Computed values

Calculations on MeNH2 adsorbed on bare NiSi(010), in the setting Pnma, whose b is the shortest axis (non-dissociative adsorption, θ = 0.89 nm⁻²) with r2SCAN+rVV10 (remark: the thin slab distorts; the surface is metastable, as it has a lower form) yield a net QTAIM charge of the adsorbate of -0.03 e and an adsorbate-induced work function change of -0.93 eV. With rev-vdW-DF2, we obtain for MoCl₅ on O-precovered Mo(110) (10.7 O/nm²) (1.12 nm² of surface per periodic cell) (remark: the layer rearranges into a higher form than its reference, and a lower one may exist; it may split as it lands; the layer has a lower arrangement that the search missed) a net atoms-in-molecules (AIM) charge of the adsorbate of -0.60 e, a change in work function due to adsorption of 0.43 eV and a highest harmonic vibrational frequency of the adsorbate of 367 cm^-1. With rev-vdW-DF2, we obtain for N₂H₄ on Ru(0001) with preadsorbed ethylbenzene (1.3 molecules/nm²) (1.59 nm² cell, PhEt: ethylbenzene) a net atoms-in-molecules (AIM) charge of the adsorbate of 0.12 e, a change in work function due to adsorption of -0.53 eV and a highest harmonic vibrational frequency of the adsorbate of 3334 cm^-1. Calculations on cyclo[C(CH3)(SiI2)CHCHCHCH] adsorbed on Si-terminated PtSi(011) (axes b < a < c) with rev-vdW-DF2 yield a net atoms-in-molecules (AIM) charge of the adsorbate of -0.80 e, a change in work function due to adsorption of one adsorbate per 1.58 nm² of -0.50 eV and a highest harmonic vibrational frequency of the adsorbate of 3100 cm^-1. With rev-vdW-DF2, we obtain for SiClF adsorbed on Si-terminated C49-TiSi2(021) (axes a < c < b) a net atoms-in-molecules (AIM) charge of the adsorbate of -0.15 e, a change in work function due to adsorption of one adsorbate per 1.36 nm² of 0.19 eV and a highest harmonic vibrational frequency of the adsorbate of 807 cm^-1. With r2SCAN+rVV10, we obtain for Pt(MeCp)Me3 adsorbed on a free monolayer of MoS2, with one top S in 16 missing (coverage 0.72 per nm², intact) (remark: a bond of the surface opens) a net QTAIM charge of the adsorbate of 0.00 e and an E_vac(after adsorption) − E_vac(before adsorption) of -0.14 eV. With r2SCAN+rVV10, we obtain for HfBr₄/hydroxylated m-HfO₂(1̄11), OH density 2.3 nm⁻² terminal and 2.3 nm⁻² bridging (non-dissociative adsorption, θ = 0.76 nm⁻²) (remark: at best metastable, as a reacted form is lower in r2SCAN+rVV10; a bond of the surface opens) a net QTAIM charge of the adsorbate of -0.07 e and an E_vac(after adsorption) − E_vac(before adsorption) of 0.80 eV. Calculations on Mo(PF₃)₄ on Si-terminated h-MoSi₂(101̄1) with rev-vdW-DF2 yield a net atoms-in-molecules (AIM) charge of the adsorbate of -0.01 e, a change in work function due to adsorption of one adsorbate per 1.78 nm² of 0.11 eV and a highest harmonic vibrational frequency of the adsorbate of 863 cm^-1. With r2SCAN+rVV10, we obtain for MoF6 adsorbed on α-cristobalite SiO2(101) with 2.4 OSiMe3 and 2.4 OH per nm² (coverage 0.61 per nm², intact) (remark: one of several forms of this termination) a net QTAIM charge of the adsorbate of -0.08 e and an E_vac(after adsorption) − E_vac(before adsorption) of 0.10 eV. With r2SCAN+rVV10, we obtain for AlMe2Cl adsorbed on bare monoclinic ZrO2(-111) (non-dissociative adsorption, θ = 0.75 nm⁻²) a net QTAIM charge of the adsorbate of 0.10 e and an E_vac(after adsorption) − E_vac(before adsorption) of 0.20 eV. With r2SCAN+rVV10, we obtain for GaMe3 adsorbed on fluorinated bixbyite In2O3(111), with 10.1 F per nm² (non-dissociative adsorption, θ = 0.56 nm⁻²) (remark: one of several forms of this termination; at best metastable, as a reacted form is lower in r2SCAN+rVV10; a bond of the surface opens) a net QTAIM charge of the adsorbate of 0.23 e and an E_vac(after adsorption) − E_vac(before adsorption) of -0.17 eV. With rev-vdW-DF2, we obtain for cyclic C(CHC)CCHCHCH adsorbed on the Rh(211) surface a net atoms-in-molecules (AIM) charge of the adsorbate of -0.69 e, a change in work function due to adsorption of one adsorbate per 1.07 nm² of -0.69 eV and a highest harmonic vibrational frequency of the adsorbate of 3107 cm^-1. Calculations on AsH₃/H:4H-SiC(0001), with each top-layer Si bonded to a single H (non-dissociative adsorption, θ = 1.02 nm⁻²) with r2SCAN+rVV10 yield a net QTAIM charge of the adsorbate of 0.00 e and an E_vac(after adsorption) − E_vac(before adsorption) of -0.03 eV. With r2SCAN+rVV10, we obtain for SiMe3(NHSiMe3) adsorbed on amorphous Al2O3 with 7.2 F per nm² (non-dissociative adsorption, θ = 0.45 nm⁻²) (remark: one small patch, and a learned potential made the glass; the surface is metastable, as it has a lower form; a bond of the surface opens) a net QTAIM charge of the adsorbate of 0.08 e and an E_vac(after adsorption) − E_vac(before adsorption) of -0.68 eV. With rev-vdW-DF2, we obtain for Ti(N(CH3)2)2(C2H5)Cl adsorbed on Al-terminated Al3Ti(110) a net atoms-in-molecules (AIM) charge of the adsorbate of -1.51 e, a change in work function due to adsorption of one adsorbate per 1.87 nm² of -0.56 eV and a highest harmonic vibrational frequency of the adsorbate of 3055 cm^-1. Calculations on SiC on Si-terminated Mo₃Si(110) with rev-vdW-DF2 yield a net atoms-in-molecules (AIM) charge of the adsorbate of -1.31 e, a change in work function due to adsorption of one adsorbate per 1.35 nm² of 0.08 eV and a highest harmonic vibrational frequency of the adsorbate of 941 cm^-1. Calculations on AlCpCl adsorbed on Al-terminated θ-CuAl2(001) with rev-vdW-DF2 yield a net atoms-in-molecules (AIM) charge of the adsorbate of -0.65 e, a change in work function due to adsorption of one adsorbate per 1.46 nm² of -0.19 eV and a highest harmonic vibrational frequency of the adsorbate of 3153 cm^-1. Calculations on Sn(NMe2)4 adsorbed on Ir(111), with a quarter layer of O in fcc hollows (2×2) (non-dissociative adsorption, θ = 0.98 nm⁻²) with r2SCAN+rVV10 (remark: partly dissociated, with a bond stretched by over 18%) yield a net QTAIM charge of the adsorbate of 0.37 e and an adsorbate-induced work function change of -1.39 eV. Calculations on CH₃CH(CH₂)NC(CH₃)O/Co(0001) with rev-vdW-DF2 yield a net atoms-in-molecules (AIM) charge of the adsorbate of -0.88 e, a change in work function due to adsorption of one adsorbate per 0.85 nm² of -1.38 eV and a highest harmonic vibrational frequency of the adsorbate of 3064 cm^-1. Calculations on H₂O₂ on unpassivated MgO(100) (non-dissociative adsorption, θ = 0.71 nm⁻²) with r2SCAN+rVV10 yield a net QTAIM charge of the adsorbate of -0.18 e and an E_vac(after adsorption) − E_vac(before adsorption) of 0.54 eV. With rev-vdW-DF2, we obtain for Al/Co-terminated CoAl(110) with adsorbed CH₃CH₂CH₂ a net atoms-in-molecules (AIM) charge of the adsorbate of -0.59 e, a change in work function due to adsorption of one adsorbate per 0.91 nm² of -0.57 eV and a highest harmonic vibrational frequency of the adsorbate of 3008 cm^-1. Calculations on MeOH adsorbed on bare TiN(111), ending in Ti (non-dissociative adsorption, θ = 1.08 nm⁻²) with r2SCAN+rVV10 (remark: the slab's magnetism is unchecked; the slab's magnetism is probably much exaggerated; at best metastable, as a reacted form is lower in r2SCAN+rVV10) yield a net QTAIM charge of the adsorbate of -0.17 e, an adsorbate-induced work function change of -0.86 eV and an absolute Hirshfeld spin moment of the adsorbate of 0.08 μB. Calculations on clean Si-Co-Si trilayer-terminated CoSi₂(111) with adsorbed SiH₃(NiPr₂) (non-dissociative adsorption, θ = 0.91 nm⁻²) with r2SCAN+rVV10 (remark: at best metastable, as a reacted form is lower in r2SCAN+rVV10) yield a net QTAIM charge of the adsorbate of 0.02 e and an adsorbate-induced work function change of -1.29 eV. Calculations on adsorbed atomic H on Al-terminated RuAl(100) precovered with CH₃ at 7.4 × 10¹⁴ cm⁻² (1.07 nm² of surface per periodic cell) with rev-vdW-DF2 yield a net atoms-in-molecules (AIM) charge of the adsorbate of -0.38 e, a change in work function due to adsorption of -0.02 eV and a highest harmonic vibrational frequency of the adsorbate of 1825 cm^-1.